Calculated properties

## bare Co(0001) slab, O atom (in CO; bonded to C) of the adsorbed product of the step Mo(CO)6 → Mo(CO)5* + CO*, coverage = 1.19/nm2
PBEsol ΔSCF on r2SCAN+rVV10 geometries results
remark: its lab check passed, but had no case like this; the product may have lower forms
core-level O 1s binding energy (from the Fermi level, calibrated to one measured line): 530.75 eV

## hydroxylated α-Al2O3(1-102), with 4.1 terminal OH and 4.1 bridging OH per nm², after adsorbing 4.9 HCl per nm², 1.22 nm² supercell
r2SCAN+rVV10 results
remark: from a provisional projection; the starting surface has a lower form
mean ICOHP of the intact back bonds to Al before the modification (surface O bonded to 1 H of the added atoms): -5.54 eV
mean ICOHP of the intact back bonds to Al after the modification (surface O bonded to 1 H of the added atoms): -4.06 eV

## beta-Ga2O3 (C2/m), Be on Ga's site next to a vacancy of O, charge +1, on the O site with 3 Ga at 1.84 to 1.94 Å and the Ga site with 4 O at 1.84 to 1.87 Å
r²SCAN results
remark: such values missed their lab check
initial-state O 1s binding-energy shift from the perfect crystal (mean over 2 atoms 4.0 Å from the defect's centre): 0.22 eV
initial-state O 1s binding-energy shift from the perfect crystal (mean over 2 atoms 4.9 Å from the defect's centre): 0.56 eV

## hydroxylated m-HfO2(-111) (2.3 terminal OH and 2.3 μ-OH per nm²), band of the O-H stretch of hydrogen-bonded OH bonded to two Hf (2 modes per cell) at the reacting site before the step O-H* + MoF6 → O-MoF5* + HF, 1.3 nm² surface cell
GGA-PBEsol results
remark: not checked against measurements; other bonds also changed, which the equation doesn't show
infrared intensity (per cell, field normal to the surface): 92 km/mol

## V-substituted Si3Ge (P-4m2, 2.08% of Si atoms replaced, dopant density 7.5×10²⁰ cm⁻³), long-range-ordered alloy, q = 0 dopant with periodic images, nearest neighbors 2 Si and 2 Ge, r2SCAN lattice of the undoped host, site point group mm2, no SOC
LAK on r2SCAN geometries results
remark: not checked against measurements; another form is close in energy, and other methods may prefer it
shift on doping of the lowest level into which the valence band edge splits (majority spin): -0.220 eV
spectral weight of the lowest level into which the valence band edge splits (majority spin): 81 %
shift on doping of the second-lowest level into which the valence band edge splits (majority spin): 1.198 eV
spectral weight of the second-lowest level into which the valence band edge splits (majority spin): 8 %
shift on doping of the third-lowest level into which the valence band edge splits (majority spin): 1.336 eV
spectral weight of the third-lowest level into which the valence band edge splits (majority spin): 7 %

## Hf0.5Zr0.5O2 (polar orthorhombic Pca2₁) doped with Tm on 12.5% of the cation sublattice and charge-balanced by vacancies on 3.12% of O sites, at zero stress, single quasirandom Hf14Zr14Tm4O62 supercell without domain walls, tensor axes: 1 long axis, 3 along P (P = 0 in fluorite)
GGA-PBEsol results
remark: not checked against measurements; functionals disagree widely
piezoelectric constant e33: -0.59 C/m²

## Ta_Mg-doped MgZnO2 (Pmc21) at 6.25% site fraction, 1.3×10²¹ Ta/cm³, ordered alloy, periodic array of neutral dopants, at the undoped r2SCAN lattice, site symmetry 1, no spin-orbit coupling
LAK on r2SCAN geometries results
remark: the same calculation in HSE06 missed its lab check; another form is close in energy, and other methods may prefer it
Fermi level above the valence band edge: 4.036 eV
rise of the absorption edge: 1.194 eV
optical effective mass of the electrons: 0.642 m_e
unscreened plasma energy: 1.69 eV

## α-quartz SiO2 (P3221), Mg on Si's site next to Sn on Si's site, in its lowest form at each charge
HSEsol results
remark: not checked against measurements
relaxation volume (charge -1, Fermi level at the valence band top): 15.4 Å³
relaxation volume (charge -1, Fermi level at the conduction band bottom): -1.2 Å³

## individual Fe atom on the (0001) surface of Os
r2SCAN+rVV10 results
distance to the nearest Os atom (at the easiest hop's saddle): 2.39 Å
height above the clean surface's outermost atom (at the easiest hop's saddle): 1.92 Å
Bader charge (at the easiest hop's saddle): 0.48 e
magnitude of its Hirshfeld spin moment (at the easiest hop's saddle): 3.33 μB

## tetragonal GeO2, substitutional Fe impurity at the Ge site, charge -1, spin 5/2, about D2h symmetry, nucleus: O with 2 Ge at 1.84 to 1.85 Å and 1 Fe at 1.96 Å, 1.96 Å from the atom with the most spin, mean of 4 alike
r2SCAN on HSE06 geometries results
remark: the sign means little, as η is near 1
quadrupole coupling eQVzz/h of ¹⁷O: 6.11 MHz

## the reaction Si3H8* → SiH3SiH2* + SiH3* on Si-terminated NbSi2(10-12) precovered with 5.2 I per nm², 1.53 nm² cell
harmonic transition-state theory on r2SCAN+rVV10//rev-vdW-DF2 results
remark: the same calculation in rev-vdW-DF2 missed its lab check on clean surfaces' barriers; the layer rearranges into a higher form than its reference, and a lower one may exist; an adsorbed state may be short-lived; DFT didn't follow the whole path
log10 of the backward rate constant in s⁻¹ (300 °C, per site at unit coverages): -3.4

## gaseous S(OH), name: hydroxosulfur
binary-encounter-Bethe (BEB) theory on G0W0 levels//ωB97X-D3(BJ) results
remark: not checked against measurements
total electron-impact ionization cross section at 70 eV: 5.63 Å²
total electron-impact ionization cross section at 100 eV: 5.48 Å²
total electron-impact ionization cross section at 200 eV: 4.36 Å²
total electron-impact ionization cross section at 500 eV: 2.57 Å²
total electron-impact ionization cross section at 1000 eV: 1.56 Å²

## water-mediated scission of the Si–O bond in the silicon model cluster Si(SiH3)3–OH in the aqueous phase, neat H₂O, associative path, 3 added explicit H₂O
ωB97M-V/SMD//B3LYP-D4 results
remark: this method missed its lab check
electronic energy of the reactant complex relative to the separated reactants: -32.1 kJ/mol
electronic energy of the first transition state relative to the separated reactants (Si-O forms and H transfer): 53.0 kJ/mol
electronic energy of the intermediate relative to the separated reactants (adduct): 43.7 kJ/mol
electronic energy of the second transition state relative to the separated reactants (Si-O breaks and 2 H transfers): 50.8 kJ/mol
electronic energy of the product complex relative to the separated reactants: -32.9 kJ/mol

## amorphous Na2Si2O5, one H2 molecule, at one cell's bottleneck, in a ring of 3 Na, 3 Si and 6 O atoms, centred 0.63 Å from the nearest atom of the undisturbed glass, closest contact H to O 1.94 Å
r2SCAN on r2SCAN+rVV10 geometries results
remark: not checked against measurements; a learned potential made the glass; bonds of the glass change; the top is approximate, as no saddle converged
barrier to permeation (highest point of the easiest path through the glass, relative to the free gas): 0.89 eV
barrier to diffusion (highest point of the easiest path through the glass, relative to the lowest site): 0.96 eV

## restructured variant of non-crystalline Si3N4 carrying both NH and F, recoil ejection of Si from the surface, T = 0 K, cell area A = 1.16 nm², outward recoil ⊥ surface, Si bound to 4 substrate N atoms, height −1.73 Å relative to the topmost atom
r²SCAN results
remark: not checked against measurements; a learned potential made the glass
frozen-atom removal energy (to take neutral Si far away with every atom frozen): 14.87 eV

## amorphous In-Ga-Zn-O (In:Ga:Zn = 2:3:1), O atom (bonded to 1 In, 2 Ga and 1 Zn; 3.79 Å from the defect) at interstitial H (charge +1; as a hydroxyl; nearest metals Zn at 2.5 Å, In at 2.7 Å, Zn at 2.7 Å, In at 2.8 Å and Ga at 3.1 Å)
LAK on r2SCAN geometries results
remark: such values missed their lab check; a learned potential made the glass; includes a lasting rearrangement of the glass
quadrupole coupling C_Q of ¹⁷O: -1.12 MHz